Computed values

| Compound | Space group | Case | observed | Theory | Remark | Surface energy [J/m²] |
|---|---|---|---|---|---|---|
| BaSrRhO3 | C2/m | (100) surface, 19.6 Å film | - | r2SCAN+D3(BJ) | - | 0.81 |
| Pd2Te3 | P-3m1 | (10-10) face, 7.1-Å-thick slab | - | MACE-MPA-0 (machine-learned potential) | - | 0.28 |
| ordered Zr0.5Ti0.5Fe | P4/mmm | (110) face, 6.4-Å-thick slab | - | GGA-PBEsol | - | 2.38 |
| SrSn2Te3 | Pmc21 | (110) surface, 8.0 Å film | - | HSE06 | - | 0.26 |
| ordered Mg0.5Zn0.5Sc | Fm-3m | (110) face, 7.3-Å-thick slab | - | r²SCAN | - | 1.22 |
| ZrSi2O6 | C2/c | (001) surface, 7.6 Å film | - | HSE06 | - | 1.65 |
| Ca2LaAg2Ge2 | R-3m | (11-20) surface, 11.4 Å film | - | HSE06 | doubtful: it includes the strain energy of another functional's geometry | 0.92 |
| HfRhNiSn | F-43m | (110) face, 6.7-Å-thick slab | - | GGA-PBEsol | - | 1.56 |
| PdPtGe | P63mc | (10-10) surface, 7.1 Å film | - | r²SCAN | - | 1.72 |
| CoPdZn2 | P4/mmm | (110) face, 8.2-Å-thick slab | - | PET-OMat-S (machine-learned potential) | - | 1.38 |
| Na2PtS2 | Immm | (010) face, 9.9-Å-thick slab | - | HSE06 | doubtful: it includes the strain energy of another functional's geometry | 0.53 |
| ScMnGe | P4/nmm | (001) face, 6.7-Å-thick slab | - | optB86b-vdW | doubtful: it includes the strain energy of another functional's geometry | 1.14 |
| ZnTe | F-43m | (110) surface, 17.1 Å film | surface energy 0.56 J/m² ((110) face, fracture energy, fracture experiments) | GGA-PBEsol | - | 0.34 |
| Ag2InSe2S | Cc | (010) face, 12.5-Å-thick slab | - | LDA | doubtful: it includes the strain energy of another functional's geometry | 0.56 |
| ZrTiCu | I4mm | (100) face, 9.2-Å-thick slab | - | r2SCAN+SOC | doubtful: it includes the strain energy of another functional's geometry | 2.14 |
| MgScS2 | R-3m | (11-20) face, 9.0-Å-thick slab | - | HSE06 | doubtful: it includes the strain energy of another functional's geometry | 0.97 |
| Pt3AgCu8 | C2/m | (001) surface, 12.8 Å film | - | r2SCAN+rVV10 | doubtful: the cells may differ in a second way, such as a distortion that only some of them made, so their differences needn't come from the stated change | 1.97 |
| Ca2ZrO4 | Pbam | (010) face, 9.8-Å-thick slab | - | rigid-ion Morse (force field) | - | 1.43 |
| Ru6Pt | R-3m | (0001) surface, 15.4 Å film | - | SCAN+rVV10 | doubtful: it includes the strain energy of another functional's geometry | 2.86 |
| Ca2CuO2Cl2 | I4/mmm | (100) surface, 7.6 Å film | - | HSEsol | doubtful: it includes the strain energy of another functional's geometry | 0.80 |
| Ag5Cu4 | Fmm2 | (010) face, 5.9-Å-thick slab | - | SCAN+rVV10 | doubtful: it includes the strain energy of another functional's geometry | 1.32 |
| KAuC2 | P4/mmm | (110) face, 9.0-Å-thick slab | - | BEEF-vdW | - | 0.20 |
| Cu2RhSe4 | P2/m | (001) face, 17.1-Å-thick slab | - | PET-OMat-S (machine-learned potential) | - | 0.43 |
| LaAg2Zn2 | I4/mmm | (100) surface, 6.4 Å film | - | GGA-PBEsol | - | 1.04 |
| InGa2P2Sb | Imm2 | (010) face, 8.2-Å-thick slab | - | SevenNet-0 (machine-learned potential) | - | 0.46 |
| YRhBi2 | P4/nmm | (100) face, 11.3-Å-thick slab | - | LDA | doubtful: it includes the strain energy of another functional's geometry | 0.88 |
| CaSiN2 | I-42d | (110) face, 9.2-Å-thick slab | - | LDA | doubtful: it includes the strain energy of another functional's geometry | 1.90 |
| CaZn3Al | I4mm | (100) face, 10.4-Å-thick slab | - | r²SCAN | - | 1.03 |
| CoPd2Al3 | P4/mmm | (110) face, 4.1-Å-thick slab | - | HSE06 | doubtful: it includes the strain energy of another functional's geometry | 1.40 |
| KCd2F5 | Immm | (100) face, 7.0-Å-thick slab | - | HSE06 | - | 0.34 |
| PdTl2Cl6 | Fm-3m | (110) face, 13.7-Å-thick slab | - | GGA-PBEsol | - | 0.10 |
| Mo8Ru | I4/mmm | (110) surface, 19.8 Å film | - | HISS | doubtful: it includes the strain energy of another functional's geometry | 3.58 |